Computed values

Q: What does DFT-PBEsol give for neutral interstitial B in V6IrAu in No. 200 (32-atom supercell)?
A: The electronic DOS in a window of about ±0.4 eV centered on the Fermi energy is 1.030 states/eV per atom.

Task: estimate the rev-vdW-DF2 result for a neutral Ba vacancy (4-fold site) in Ba3AuGa in Fmmm (30-atom cell).
Answer: electronic DOS in a window of about ±0.4 eV centered on the Fermi energy 0.834 states/eV per atom

Task: estimate the r2SCAN+D3(BJ)-ATM result for neutral interstitial O in CuI3 in No. 2 (32-atom supercell).
Answer: electronic DOS in a window of about ±0.4 eV centered on the Fermi energy 0.501 states/eV per atom

Task: estimate the DFT-PBEsol result for Sr2CaPt7Al2 in No. 12.
Answer: electronic DOS in a window of about ±0.4 eV centered on the Fermi energy 0.408 states/eV per atom